First-principles data

rhombohedral Bi2Te3 (R-3m), temperature: 600, bands: hse06, carriers: holes, doping: 19 by AMSET without the carriers' screening of phonons (r2SCAN's bands fitted to HSE06's, with spin-orbit coupling) -> relative contribution of polar optical phonons to hole scattering in the pure crystal at 600 K 80 %, hole POP scattering rate at 600 K (undoped crystal) 104.2 per ps, AMSET-predicted p-type electrical conductivity at a carrier density of 10¹⁹ cm⁻³ and T = 600 K 244 S/cm, thermoelectric power from AMSET for 10¹⁹ holes/cm³ at 600 K 24 μV/K
AgCuSiTe3 (Cc), temperature: 600, bands: hse06, carriers: holes, doping: 19 by AMSET without the carriers' screening of phonons (r2SCAN's bands fitted to HSE06's, with spin-orbit coupling) -> relative contribution of polar optical phonons to hole scattering in the pure crystal at 600 K 88 %, hole POP scattering rate at 600 K (undoped crystal) 27.9 per ps, thermoelectric power from AMSET for 10¹⁹ holes/cm³ at 600 K 298 μV/K